Calculated properties

Within GGA-PBEsol, Mg2Zn3Te5 (space group Imm2) is found to have a hole effective mass mh* harmonically averaged over directions of 0.266 m_e.
Within PBEsol+D3(BJ), 2H-InAgO2 (space group P63/mmc) (remark: doubtful: the gap is so narrow that the bands may be inverted) is found to have a hole effective mass mh* harmonically averaged over directions of 1.172 m_e.
LaKF4 (space group P4/mmm, tetragonal) (same cell size and shape as LaAgF4) was studied in WC (remark: doubtful), where its hole effective mass mh* harmonically averaged over directions equals 2.458 m_e.
Tl4CdHgSi2Te8 (space group P-42m, tetragonal) was studied in DFT-LDA, where its hole effective mass mh* harmonically averaged over directions equals 0.582 m_e.
Ba2SBr2 (space group R-3m, rhombohedral) was studied in rev-vdW-DF2, where its hole effective mass mh* harmonically averaged over directions equals 1.112 m_e, its Hill-averaged shear modulus GH equals 8.78 GPa, its modulus of elasticity (Hill average) equals 22.68 GPa, its elastic stiffness constant C11 equals 41.71 GPa and its elastic stiffness constant C12 equals 13.94 GPa.
HfSn3O8 (space group P2) (at 6 GPa) was studied in mBJ (remark: doubtful), where its hole effective mass mh* harmonically averaged over directions equals 2.815 m_e.
Within r2SCAN+D3(BJ), PbZnTe2 (space group R3m, rhombohedral) ((0001)-plane biaxial strain: -2%) is found to have a hole effective mass mh* harmonically averaged over directions of 0.389 m_e, an energy difference ΔE with respect to the unstrained lattice of 6.343 meV/atom and a mean in-plane normal stress in the tension-positive convention of -1.514 GPa.
PdSeBr (space group C2/m, monoclinic) (same cell size and shape as PdSBr) was studied in vdW-DF-cx (remark: doubtful), where its hole effective mass mh* harmonically averaged over directions equals 1.536 m_e.
C18H4F4N4S4 (space group P-1, triclinic) (under an applied pressure of 1 GPa) was studied in rVV10, where its hole effective mass mh* harmonically averaged over directions equals 1.609 m_e.
β-krypton(II) fluoride (under an applied pressure of 4 GPa) was studied in r2SCAN+rVV10, where its hole effective mass mh* harmonically averaged over directions equals 1.617 m_e.
Within TASK, BaAgAuSiTe3Se (space group P1, triclinic) is found to have a hole effective mass mh* harmonically averaged over directions of 0.386 m_e.
Within r²SCAN, In2Al4P5Sb (space group P3m1, trigonal) is found to have a hole effective mass mh* harmonically averaged over directions of 0.290 m_e.
potassium lead tribromide (KPbBr3) (space group Pnma, orthorhombic) was studied in SCAN, where its hole effective mass mh* harmonically averaged over directions equals 1.849 m_e.
AlGaSe2Te (space group R3m, rhombohedral) was studied in v2-sregTM (remark: doubtful), where its hole effective mass mh* harmonically averaged over directions equals 0.464 m_e.
Within r²SCAN, Mg3Ga2P4 (space group C2/c, monoclinic) (under an applied pressure of 6 GPa) is found to have a hole effective mass mh* harmonically averaged over directions of 0.451 m_e.
Within TASK, Cs2CdAsH (space group P2_1/m, monoclinic) (remark: doubtful) is found to have a hole effective mass mh* harmonically averaged over directions of 2.932 m_e.